compound; space group; functional; remark; ΔHf [eV atom⁻¹]
Sn4PtS8Se2; P3m1; SG4; doubtful: it includes the strain energy of another functional's geometry; -0.40
Y2CoGa2; C2/m; r²SCAN; doubtful: it includes the strain energy of another functional's geometry; -0.56
MgNb2Ir3; P4/mmm; mBEEF; doubtful: it includes the strain energy of another functional's geometry; -0.53
ScSbTe; Pnma; HSE; doubtful: it includes the strain energy of another functional's geometry; -0.99
IrNi2CuAl4; Pmm2; HSE; -; -0.71
TiNbRh6In4; I4/mmm; TM; -; -0.54
TiMo2S6; Cm; r2SCAN+D3(BJ); -; -1.14
Co4Ni3; Immm; r²SCAN; -; -0.02
Zr2I5Br; Amm2; rev-vdW-DF2; -; -1.36
PtI2Br; C2/c; r²SCAN; -; -0.39
PtCo2Ru2Al5; C2/m; GGA-PBEsol; -; -0.47
SrCaGa2; Amm2; MS-PBEl; doubtful: it includes the strain energy of another functional's geometry; -0.39
PtBiS; P213; PET-MAD-S 1.6 (machine-learned potential); -; -0.38
AgCu9; P4/m; SevenNet-l3i5 (machine-learned potential); -; 0.04
RbNaPb2As2; P3m1; MACE-MPA-0 (machine-learned potential); -; -0.28
LaIrIn2; Cmcm; PET-OMat-S (machine-learned potential); -; -0.59